Computed values

Within r²SCAN+rVV10, the reaction Sn-O-H* + InMe3 → Sn-O-InMe2* + CH4 (next cycle's ligand exchange; following O-H* + SnCl4 → O-SnCl3* + HCl and then O-SnCl3* + H2O → O-SnCl2(OH)* + HCl and then O-SnCl2(OH)* + H2O → O-SnCl(OH)2* + HCl and then O-SnCl(OH)2* + H2O → O-Sn(OH)3* + HCl; the grafted Sn is bonded to one O and one OH of the surface) on SiO₂(101) (α-cristobalite, 4.9 single silanols/nm²) (1.63 nm² cell) (remark: other bonds change too; the starting surface has a lower form) is found to have a saddle-point distance R(H···C) of the bond formed in the reaction of 1.42 Å, a saddle-point distance R(In···O) of the bond formed in the reaction of 3.24 Å, a TS bond length of the scissile O-H bond of 1.22 Å, a TS bond length of the scissile In-C bond of 2.40 Å and a lower limit for the imaginary reaction-coordinate frequency of the activated complex of 1050 cm⁻¹.